According to PET-OMAD-S (machine-learned potential), Al4Bi3Sb (P-43m, cubic) has a shear modulus (Hill average) of 24.15 GPa, a Young's modulus (Hill average) of 60.04 GPa, an elastic constant C11 of 61.05 GPa, an elastic constant C12 of 27.91 GPa, an elastic constant C44 of 31.09 GPa and a Poisson's ratio (Hill average) of 0.243. At the LDA level, Y2SnTe4 (C2/m) shows a shear modulus (Hill average) of 18.41 GPa, a Young's modulus (Hill average) of 47.13 GPa, a Poisson's ratio (Hill average) of 0.280, a longitudinal speed of sound in a polycrystal of 3.230 km/s and a transverse speed of sound in a polycrystal of 1.787 km/s. According to PET-OMat-S (machine-learned potential), Ga2IrRuSr (I-4m2, tetragonal) has a shear modulus (Hill average) of 24.10 GPa, a Young's modulus (Hill average) of 64.68 GPa, an elastic constant C11 of 104.4 GPa, an elastic constant C12 of 30.74 GPa, an elastic constant C13 of 60.71 GPa and an elastic constant C33 of 112.1 GPa. According to SevenNet-l3i5 (machine-learned potential), TiWRuC (P-6m2) has a shear modulus (Hill average) of 68.09 GPa, a Young's modulus (Hill average) of 188.4 GPa, an elastic constant C11 of 360.8 GPa, an elastic constant C12 of 203.3 GPa, an elastic constant C13 of 224.2 GPa and an elastic constant C33 of 415.2 GPa. At the MACE-MPA-0 (machine-learned potential) level, Ag2Mg6Pd (P-3m1, trigonal) shows a shear modulus (Hill average) of 18.12 GPa, a Young's modulus (Hill average) of 48.67 GPa, an elastic constant C11 of 92.74 GPa, an elastic constant C12 of 44.22 GPa, an elastic constant C13 of 21.67 GPa and an elastic constant C33 of 104.7 GPa. According to EAM (force field), MoPt5 (P-62m, hexagonal) has a shear modulus (Hill average) of 49.58 GPa, a Young's modulus (Hill average) of 139.2 GPa, an elastic constant C11 of 343.1 GPa, an elastic constant C12 of 228.0 GPa, an elastic constant C13 of 175.8 GPa and an elastic constant C33 of 328.1 GPa. According to SevenNet-0 (machine-learned potential), NNiSnSr (P4/nmm, tetragonal) has a shear modulus (Hill average) of 26.12 GPa, a Young's modulus (Hill average) of 70.77 GPa, an elastic constant C11 of 99.39 GPa, an elastic constant C12 of 51.22 GPa, an elastic constant C13 of 82.55 GPa and an elastic constant C33 of 157.8 GPa. According to PET-OMat-S (machine-learned potential), SrCa2Ga2As4 (C2/m) has a shear modulus (Hill average) of 21.88 GPa, a Young's modulus (Hill average) of 53.66 GPa, a Poisson's ratio (Hill average) of 0.226, a longitudinal speed of sound in a polycrystal of 3.875 km/s, a transverse speed of sound in a polycrystal of 2.305 km/s and an elastic Debye temperature of 252.7 K. At the HSEsol level, AsCuMg (P6_3mc, hexagonal) shows a shear modulus (Hill average) of 29.53 GPa, a Young's modulus (Hill average) of 76.92 GPa, an elastic constant C11 of 162.2 GPa, an elastic constant C12 of 43.29 GPa, an elastic constant C13 of 27.85 GPa and an elastic constant C33 of 89.92 GPa. According to SevenNet-l3i5+D3(BJ) (machine-learned potential), BInN2 (P-4m2, tetragonal) has a shear modulus (Hill average) of 98.63 GPa, a Young's modulus (Hill average) of 255.0 GPa, an elastic constant C11 of 417.6 GPa, an elastic constant C12 of 34.42 GPa, an elastic constant C13 of 147.0 GPa and an elastic constant C33 of 359.2 GPa. According to GGA-PBEsol, AgBr6GeTl (P312, trigonal) has a shear modulus (Hill average) of 5.36 GPa, a Young's modulus (Hill average) of 14.58 GPa, an elastic constant C11 of 32.04 GPa, an elastic constant C12 of 21.39 GPa and an elastic constant C13 of 12.07 GPa. At the LDA level, BiGaMg (F-43m, cubic) shows a shear modulus (Hill average) of 10.03 GPa, a Young's modulus (Hill average) of 27.98 GPa, an elastic constant C11 of 79.02 GPa, an elastic constant C12 of 27.33 GPa and an elastic constant C44 of 4.65 GPa. At the PET-OMAD-S (machine-learned potential) level, AlHfLiPt (F-43m, cubic) shows a shear modulus (Hill average) of 70.16 GPa, a Young's modulus (Hill average) of 180.8 GPa, an elastic constant C11 of 199.4 GPa, an elastic constant C12 of 113.6 GPa, an elastic constant C44 of 97.53 GPa and a Poisson's ratio (Hill average) of 0.288. According to PET-OMat-S (machine-learned potential), Co3Ir3Ni2Si4 (I-42m, tetragonal) has a shear modulus (Hill average) of 56.81 GPa, a Young's modulus (Hill average) of 155.2 GPa, a highest zone-centre vibration of the computed cell of 401.2 cm⁻¹, an energy of mixing from Ir3NiSi2 and Co3NiSi2 in the P-4m2 structure of 21.60 meV/atom, a Poisson's ratio (Hill average) of 0.366 and a longitudinal speed of sound in a polycrystal of 5.167 km/s. At the GGA-PBEsol level, fluorite-type lead fluoride shows a shear modulus (Hill average) of 24.08 GPa, a Young's modulus (Hill average) of 65.45 GPa, an elastic constant C11 of 113.1 GPa, an elastic constant C12 of 59.61 GPa, an elastic constant C44 of 22.44 GPa and a highest zone-centre vibration of the computed cell of 327.0 cm⁻¹. Experiment gives it a shear modulus of 22.43 GPa (fluorite, single crystal, 298 K, Hill average of single-crystal constants, resonance), a Young's modulus of 60.6 GPa (β), a C11 of 88.8 GPa (cubic, single crystal, 300 K), a C12 of 46 GPa (cubic) and a C44 of 24.54 GPa (fluorite, single crystal). At the PET-OMat-S (machine-learned potential) level, FeCoSi4 (I422) shows a shear modulus (Hill average) of 88.90 GPa, a Young's modulus (Hill average) of 227.0 GPa, an elastic constant C11 of 305.7 GPa, an elastic constant C12 of 96.28 GPa, an elastic constant C13 of 102.8 GPa and an elastic constant C33 of 308.3 GPa. At the PET-MAD-S 1.6 (machine-learned potential) level, Ba2CdF2Se2 (P-4m2, tetragonal) shows a shear modulus (Hill average) of 25.03 GPa, a Young's modulus (Hill average) of 63.59 GPa, an elastic constant C11 of 89.82 GPa, an elastic constant C12 of 18.53 GPa, an elastic constant C13 of 35.11 GPa and an elastic constant C33 of 59.92 GPa. At the MACE-MPA-0 (machine-learned potential) level, Sc4S (R-3m) shows a shear modulus (Hill average) of 26.40 GPa, a Young's modulus (Hill average) of 68.79 GPa, an elastic constant C11 of 105.3 GPa, an elastic constant C12 of 35.29 GPa, an elastic constant C13 of 30.80 GPa and an elastic constant C33 of 118.5 GPa. According to MACE-MPA-0 (machine-learned potential), Al2Bi3GaH3Rb3 (R3, rhombohedral) has a shear modulus (Hill average) of 9.62 GPa, a Young's modulus (Hill average) of 25.08 GPa, a highest zone-centre vibration of the computed cell of 1462 cm⁻¹, an energy of mixing from RbGaBiH and RbAlBiH in the P3m1 structure of 1.801 meV/atom, a Poisson's ratio (Hill average) of 0.303 and a longitudinal speed of sound in a polycrystal of 2.643 km/s. At the GGA-PBEsol level, S2SeSn6Te3 (C2/m, monoclinic) shows a shear modulus (Hill average) of 30.53 GPa, a Young's modulus (Hill average) of 76.65 GPa, a Poisson's ratio (Hill average) of 0.256, a longitudinal speed of sound in a polycrystal of 3.871 km/s, a transverse speed of sound in a polycrystal of 2.218 km/s and an elastic Debye temperature of 242.7 K. At the PET-OMAD-S (machine-learned potential) level, LaGaSe2 (P21) shows a shear modulus (Hill average) of 28.87 GPa, a Young's modulus (Hill average) of 72.98 GPa, a Poisson's ratio (Hill average) of 0.264, a longitudinal speed of sound in a polycrystal of 3.780 km/s, a transverse speed of sound in a polycrystal of 2.141 km/s and an elastic Debye temperature of 245.2 K. According to PET-MAD-S 1.6 (machine-learned potential), Al3CuSn2Zr3 (P-62m, hexagonal) has a shear modulus (Hill average) of 48.11 GPa, a Young's modulus (Hill average) of 125.3 GPa, an elastic constant C11 of 157.1 GPa, an elastic constant C12 of 85.02 GPa, an elastic constant C13 of 72.42 GPa and an elastic constant C33 of 174.5 GPa. According to PET-OMat-S (machine-learned potential), Al8NiRh3 (Pm-3m, cubic) has a shear modulus (Hill average) of 25.11 GPa, a Young's modulus (Hill average) of 70.46 GPa, an elastic constant C11 of 151.8 GPa, an elastic constant C12 of 106.1 GPa, an elastic constant C44 of 26.74 GPa and a Poisson's ratio (Hill average) of 0.403. At the PET-OMat-S+D3(BJ) (machine-learned potential) level, CaLi4P2 (R-3m, rhombohedral) shows a shear modulus (Hill average) of 46.59 GPa, a Young's modulus (Hill average) of 106.7 GPa, an elastic constant C11 of 125.9 GPa, an elastic constant C12 of 18.44 GPa, an elastic constant C13 of 14.55 GPa and an elastic constant C33 of 106.2 GPa. According to MACE-MPA-0 (machine-learned potential), Br3CdI3InTl (P1, triclinic) has a shear modulus (Hill average) of 5.03 GPa, a Young's modulus (Hill average) of 13.43 GPa, a highest zone-centre vibration of the computed cell of 158.3 cm⁻¹, an energy of mixing from TlCdInBr6 and TlCdInI6 in the P312 structure of -4.213 meV/atom, a Poisson's ratio (Hill average) of 0.336 and a longitudinal speed of sound in a polycrystal of 2.058 km/s. According to MACE-MPA-0 (machine-learned potential), HfOZr3 (Pm-3m, cubic) has a shear modulus (Hill average) of 52.64 GPa, a Young's modulus (Hill average) of 138.4 GPa, an elastic constant C11 of 164.7 GPa, an elastic constant C12 of 104.8 GPa, an elastic constant C44 of 76.80 GPa and a Poisson's ratio (Hill average) of 0.315. According to GGA-PBEsol, InGaAsBi (P3m1) has a shear modulus (Hill average) of 22.41 GPa, a Young's modulus (Hill average) of 58.15 GPa, an elastic constant C11 of 80.08 GPa, an elastic constant C12 of 37.00 GPa, an elastic constant C13 of 24.47 GPa and an elastic constant C33 of 99.07 GPa. At the PET-MAD-S 1.6 (machine-learned potential) level, Ti6PtSn (Pm-3) shows a shear modulus (Hill average) of 50.53 GPa, a Young's modulus (Hill average) of 133.4 GPa, an elastic constant C11 of 208.9 GPa, an elastic constant C12 of 81.20 GPa, an elastic constant C44 of 43.18 GPa and a Poisson's ratio (Hill average) of 0.320. At the PET-OMat-S (machine-learned potential) level, N6Nb2Ta3Ti (R32, rhombohedral) shows a shear modulus (Hill average) of 167.2 GPa, a Young's modulus (Hill average) of 427.6 GPa, an elastic constant C11 of 550.4 GPa, an elastic constant C12 of 220.4 GPa, an elastic constant C13 of 193.0 GPa and an elastic constant C33 of 582.0 GPa. According to PET-OMat-S (machine-learned potential), NSnZr2 (R3m, rhombohedral) has a shear modulus (Hill average) of 69.01 GPa, a Young's modulus (Hill average) of 177.4 GPa, an elastic constant C11 of 213.4 GPa, an elastic constant C12 of 95.03 GPa, an elastic constant C13 of 95.96 GPa and an elastic constant C33 of 242.5 GPa. According to SevenNet-0 (machine-learned potential), C4Cr3Mo2Nb2V (I4mm, tetragonal) has a shear modulus (Hill average) of 70.47 GPa, a Young's modulus (Hill average) of 195.0 GPa, a highest zone-centre vibration of the computed cell of 730.8 cm⁻¹, an energy of mixing from NbMoCr2C2 and NbMoV2C2 in the P4mm structure of -0.183 meV/atom, a Poisson's ratio (Hill average) of 0.384 and a longitudinal speed of sound in a polycrystal of 6.930 km/s. At the GGA-PBEsol level, ordered Ga0.4Al0.6Bi (I-4m2, tetragonal) shows a shear modulus (Hill average) of 21.18 GPa, a Young's modulus (Hill average) of 54.49 GPa, an elastic constant C11 of 73.87 GPa, an elastic constant C12 of 21.71 GPa, an elastic constant C13 of 32.54 GPa and an elastic constant C33 of 61.28 GPa.